MoTc2Si2 (I4mm) was studied in DFT (PBEsol), where its volume equals 13.3 Å³ per atom.
Li2NiAsH (P4/mmm, tetragonal) was studied in r2SCAN meta-GGA, where its volume equals 10.2 Å³ per atom.